Calculated properties

PW91 predicts that a (10-10)-oriented surface of rubidium graphite (RbC8) [P6/mmm] (thickness t = 8.5 Å) (remark: doubtful: it includes the strain energy of another functional's geometry) has a surface formation energy of 2.6 J m⁻².
EAM (force field) gives a (001)-oriented surface of AlCu intermetallic [C2/m] (thickness t = 21.6 Å) a surface formation energy of 1.5 J m⁻².
r2SCAN predicts that a tetragonal scheelite bismuth orthovanadate(001) slab (thickness t = 11.6 Å) (remark: doubtful: it includes the strain energy of another functional's geometry) has a surface formation energy of 0.4 J m⁻².
PBE predicts that a (100)-oriented surface of ruthenium nickel germanide (RuNiGe2) [P21] (thickness t = 4.8 Å) has a surface formation energy of 1.3 J m⁻².
PBE gives a (100)-oriented surface of TaV intermetallic [P21/m] (thickness t = 11.0 Å) a surface formation energy of 2.6 J m⁻².
PBE gives a beta-NaFeO2-type magnesium silicon nitride(100) slab (thickness t = 13.2 Å) (remark: doubtful: it includes the strain energy of another functional's geometry) a surface formation energy of 2.0 J m⁻².
r2SCAN predicts that a (010)-oriented surface of hafnium niobium titanium carbide (Hf2NbTi2C5) [Imm2] (thickness t = 8.9 Å) (remark: doubtful: it includes the strain energy of another functional's geometry) has a surface formation energy of 1.7 J m⁻².
PET-MAD-S 1.6 (machine-learned potential) gives a η-AuSn4(001) slab [Ccce] (thickness t = 9.8 Å) a surface formation energy of 0.4 J m⁻².
PBE gives a Zn2SSe(11-20) slab [R3m] (thickness t = 7.8 Å) a surface formation energy of 0.4 J m⁻².
r2SCAN+rVV10 gives a (100)-oriented surface of Ni2Cu3 intermetallic [C2/m] (thickness t = 3.6 Å) (remark: doubtful: it includes the strain energy of another functional's geometry) a surface formation energy of 2.3 J m⁻².
PBEsol gives a (100)-oriented surface of Pd3Cu intermetallic [I4/mmm] (thickness t = 5.7 Å) a surface formation energy of 1.9 J m⁻².
MACE-MPA-0+D3(BJ) (machine-learned potential) predicts that a ferroelectric orthorhombic zirconium oxide(100) slab (thickness t = 10.5 Å) (remark: doubtful: the cells may differ in a second way, such as a distortion that only some of them made, so their differences needn't come from the stated change) has a surface formation energy of 1.4 J m⁻². In the lab, ZrO2 (amorphous) shows a mean surface energy of 0.7 J/m² (surface enthalpy, derived from calorimetric data).
r2SCAN predicts that a (110)-oriented surface of HfTiNi2Sn2 intermetallic [Pmn21] (thickness t = 3.8 Å) has a surface formation energy of 1.9 J m⁻².
PBEsol gives a (010)-oriented surface of titanium palladium silicide (TiPdSi2) [Pmn21] (thickness t = 11.8 Å) (remark: doubtful: it includes the strain energy of another functional's geometry) a surface formation energy of 1.1 J m⁻².
PBE gives an Al3NPAs(11-20) slab [P3m1] (thickness t = 7.3 Å) (remark: doubtful: it includes the strain energy of another functional's geometry) a surface formation energy of 0.3 J m⁻².
PBE predicts that a Mg5SSe3Te(100) slab [Imm2] (thickness t = 6.4 Å) has a surface formation energy of 0.4 J m⁻².
AM05 predicts that a NaMoSO(11-20) slab [R3m] (thickness t = 7.6 Å) (remark: doubtful: it includes the strain energy of another functional's geometry) has a surface formation energy of 0.2 J m⁻².
PET-OMat-S (machine-learned potential) gives a (111)-oriented surface of CoPd3 intermetallic [Pm-3m] (thickness t = 8.9 Å) a surface formation energy of 1.4 J m⁻².
PET-MAD-S 1.6 (machine-learned potential) gives a (100)-oriented surface of strontium tin phosphide (SrSnP) [P4/nmm] (thickness t = 8.6 Å) a surface formation energy of 0.7 J m⁻².
PET-OMAD-S (machine-learned potential) predicts that a (010)-oriented surface of tungsten molybdenum silicide (W2MoSi6) [Fmmm] (thickness t = 7.9 Å) has a surface formation energy of 2.5 J m⁻².
PET-OMAD-S (machine-learned potential) gives a rutile tungsten dioxide(001) slab (thickness t = 5.3 Å) a surface formation energy of 1.5 J m⁻².
MACE-MPA-0 (machine-learned potential) gives a (010)-oriented surface of TaW intermetallic [Cmmm] (thickness t = 13.8 Å) a surface formation energy of 2.8 J m⁻².
PBE predicts that a (010)-oriented surface of cobalt ditelluride (CoTe2) [Pnnm] (thickness t = 9.3 Å) (remark: doubtful: it includes the strain energy of another functional's geometry) has a surface formation energy of 0.3 J m⁻².
PBE predicts that a corundum-type indium sesquioxide(0001) slab [R-3c] (thickness t = 7.3 Å) (remark: doubtful: it includes the strain energy of another functional's geometry) has a surface formation energy of 1.1 J m⁻².